Calculated properties

CsH3Na2 in Immm, substitutional Li impurity at the Na site, 1 of 18 replaced
functional: HSE06 hybrid DFT
computed widest gap near the Fermi level: 3.855 eV
computed gap between filled and empty levels: 3.855 eV

In4Sn in P4/nbm, (101) surface, 9.2 Å film
functional: DFT (PBEsol)
surface energy: 0.44 J/m²

ordered ScSe0.75S0.25 in Cmmm, neutral Se vacancy (site 1 of 2), 32 atoms per supercell, pure elements as reference
functional: r²SCAN+SOC
remark: doubtful: it includes the strain energy of another functional's geometry
formation energy: 4.07 eV

Al2Mg3Pb10S15 in P1, two dopants in close proximity
functional: DFT (PBEsol)
interaction energy of the pair (negative for attraction): -0.368 eV

C2TeY4 in R-3m, (11-20) surface plane, 9.2 Å thick layer
functional: HSE06 hybrid DFT
density of states within about 0.2 eV of the Fermi level: 0.263 states/eV per atom

NbO4Sc in C2/m, (100) surface plane, 12.3 Å thick layer
functional: HSE06 hybrid DFT
electron affinity: 3.95 eV

Au3In4Bi3 in P3m1
functional: PET-MAD-S 1.6 (machine-learned potential)
elastic constant C44: 12.37 GPa
Poisson's ratio (Hill average): 0.451
longitudinal speed of sound in a polycrystal: 2.429 km/s
transverse speed of sound in a polycrystal: 0.728 km/s
elastic Debye temperature: 82.50 K

CaO2 in C2/c, (010) surface plane, 7.1 Å thick layer
functional: MACE-MPA-0 (machine-learned potential)
surface energy: 1.41 J/m²